DFT results

Formula	Space group	Theory	Density of states at the Fermi energy [per eV per atom]
Er4NiGa12	Im-3m	DFT-r2SCAN	0.16
Pd5AuSi	P4/mmm	DFT-r2SCAN	0.34
Sr2CuAu6Al	C2/m	DFT-r2SCAN	0.35
La2RhAl3	P63/mmc	DFT-r2SCAN	0.68
ErCu4Al8	I4/mmm	DFT-r2SCAN	0.25
PdPtSb4	P21/c	DFT-r2SCAN	0.20
Sc4AgGa3	P4/mmm	DFT-r2SCAN	0.58
La6RhSb2	P-62m	r2SCAN+rVV10	0.91
Pd2CuGe	Cmcm	DFT-r2SCAN	0.49
Sc2AlSnC	P4/mmm	DFT-r2SCAN	0.49
HfPd7Sb2	I4/mmm	DFT-r2SCAN	0.31
Dy2Co3Si5	C2/c	DFT-r2SCAN	0.32